Simulation summary

compound, symmetry, system, functional, remark, result
ordered Hf0.5Zr0.5O2, Pc, "yttrium–strontium complex (Y_Hf–Sr_Hf), an ordered alloy, in its lowest form at each charge", DD-r2SCAN, the pair may not be bound; not checked against measurements, "defect relaxation volume in charge state -3 at EF = E_VBM 24.0 Å3; relaxation volume at charge -3, Fermi level at the bottom of the conduction band 17.5 Å3; strain derivative of the defect formation energy, dE_f/dε, for biaxial tension in the (001) plane, q = -3, EF at the VBM -400 meV/%; first derivative of the defect formation energy with respect to tensile strain, [100] uniaxial stress, q = -3, Fermi level pinned at the top of the valence band -44 meV/%"
elementary reaction Rh(acac)3(ads) → Rh(acac)2(ads) + acac(ads) on the Rh(100) surface, -, acac: acetylacetonate, harmonic transition-state theory on r2SCAN+rVV10//rev-vdW-DF2, the same calculation in rev-vdW-DF2 missed its lab check on barriers; DFT didn't follow the whole path, "log10 kf(200 °C) in s⁻¹ 6.5; log10 kf(300 °C) in s⁻¹ 7.6; log10 kf(400 °C) in s⁻¹ 8.4; log10 of the reverse rate constant in s⁻¹ at 300 °C, per site at unit coverages -10.6; log10 of the reactive sticking coefficient at 300 °C 0.0"
gaseous SiCp, -, name: (cyclopentadienyl)silicon, binary-encounter-Bethe (BEB) theory on G0W0 levels//ωB97X-D3(BJ), not checked against measurements, electron kinetic energy at the ionisation cross-section peak (E_peak) 64 eV
"rearranged form of hydroxylated tetragonal SrTiO3(001), SrO-ended, with OH that bridge two Sr and lattice OH", -, 1.21 nm² cell, r2SCAN+rVV10, -, "E_HOMO of the slab's top half (vs. vacuum level) -4.97 eV; lowest empty level of the top half of the slab, measured from vacuum -2.39 eV"
β-trisilicon tetranitride, P6_3/m, "oxygen–phosphorus complex (O_i–P_Si), net spin 0 μB at charge +1 and 1 μB at charge 0, in a metastable form at charge 0", HSE06 hybrid DFT, the pair isn't bound at some charges; such values missed their lab check, PL band width W(0 K) for hole capture by the 0 state 0.81 eV
"amorphous multicomponent oxide with In, Ga and Zn cations in a mole ratio of 1:4:1", -, "Zn atom (bonded to 4 O at 1.88 to 2.16 Å), defect-free, quenched sample 5", r2SCAN meta-GGA, such values missed their lab check; a learned potential made the glass, ⁶⁷Zn C_Q 28.9 MHz; asymmetry ηQ of the quadrupole coupling tensor 0.78
wurtzite GaN, P63mc, "Be on Ga's site next to In on Ga's site, charge 0, spin 1/2, about C1 symmetry, nucleus: N with 4 Ga at 1.95 Å, 2.99 Å from the atom with the most spin", HSE06 hybrid DFT, -, principal component of A(¹⁴N) with the smallest absolute value 1.72 MHz; ¹⁴N principal hyperfine coupling constant (middle by magnitude) 1.76 MHz; A(¹⁴N) principal value (largest in magnitude) 9.41 MHz; core contribution to A_iso(¹⁴N) -2.46 MHz
alpha-Al2O3, R-3c, "Cl on O's site next to Y on Al's site, charge +2, spin 1/2, about C1 symmetry, nucleus: Al with 6 O at 1.84 to 1.98 Å, 1.87 Å from the atom with the most spin", HSE06 hybrid DFT, -, e²qQ/h of ²⁷Al -1.90 MHz; asymmetry of the EFG tensor 0.40; spin density integrated over the atom's Voronoi cell -0.007 electrons; PAW-sphere s spin population of the atom -0.002 electrons; net p-electron spin within the atom's projector augmented-wave sphere -0.004 electrons; integrated d spin density inside the atomic PAW sphere -0.001 electrons
gas-phase proton-transfer reaction WF4I2 + HI → WF3I3 + HF, -, -, ωB97X-D3(BJ), -, W-I bond length in the first product (bond formed by the reaction) 2.60 Å; Mayer bond order of the first product's new tungsten–iodine bond 1.27; first product's Hirshfeld charge on tungsten 0.61 e; interatomic distance R(H-F) of the newly created bond in the second product 0.93 Å; Mayer bond index for the H-F bond formed in the second product 0.97
second transition state in the aqueous cleavage of the Si-O bond of Si(CH2Cl)(CH3)2-OSiH3 (a cluster model of a silylated oxide or low-k film) by HF2⁻, -, "3 further explicit waters, etchant at 1 mol/L, associative path; at this point: Si-O breaks and H transfer", B3LYP-D4/C-PCM, -, Si-O bond distance (bond to the leaving group) 1.968 Å; imaginary frequency magnitude 69 cm^-1
wurtzite zinc monoxide, P6_3mc, "lithium–magnesium complex (Li_i–Mg_Zn), charge +1, Cs symmetry, local vibrational mode: the 2nd highest of 5", r2SCAN meta-GGA, may lie within the host's longitudinal optical band, fraction of the mode's kinetic energy localized on the defect's Li atom 0.27; proportion of the vibrational mode's kinetic energy carried by an O neighbour 1.92 Å away from the Li of the defect (greatest share of 3 such neighbours) 0.05; kinetic energy distribution (KED) fraction for the 2nd most contributing of 3 O atoms located 1.92 Å from the defect Li 0.04; KE(O)/KE(mode) for O at 1.92 Å from defect Li (3rd highest ratio of 3 such atoms) 0.03; vibration angle of the defect's Li atom with respect to the c-axis 87 degrees
the reaction NH3* + F* → NH2* + HF* on Hf/N-terminated HfN(100), -, -, r2SCAN+rVV10//rev-vdW-DF2, "the same calculation in rev-vdW-DF2 missed its lab check; freeing the products takes more than this barrier; the path's real top is probably higher; only an estimate, as no saddle converged; a reactant or product has no intact minimum", ΔE‡ from the separately adsorbed reactants 1.74 eV